hydroxylated α-Al2O3(0001) with 15.3 bridging OH/nm², reaction O-HfCl3* + H2O → O-HfCl2(OH)* + HCl (co-reactant's ligand exchange; following O-H* + HfCl4 → O-HfCl3* + HCl; the grafted Hf is bonded to one O and two OH of the surface), periodic surface cell, 1.37 nm² by ωB97M-V//r2SCAN+rVV10 (remark: not checked against measurements) → adsorption energy prior to reaction, negative for binding -0.73 eV, ΔE_rxn from the separated reactants to the separated products 0.38 eV, E(adsorbed products) − E(separated reactants), before desorption -0.09 eV, desorption energy of the gaseous product 0.47 eV
a-SiOCN (11 at.% H, Si40O40N18C10H14 supercell), reaction Si-N + H2O → Si-OH + H-N of one molecule with one Si-N bond, one typical 1.72 Å Si–N bond, bonded neighbours: 2 O and 2 N for the target Si, 3 Si for the outgoing N, whose back-bonds lie at 122° and 127° to the bond by PBE0-D3(BJ) on r2SCAN+rVV10 geometries (remark: not checked against measurements; the glass is a bond-switching model) → pre-reactive complex energy relative to the separated reactants (free molecule and empty glass) -0.27 eV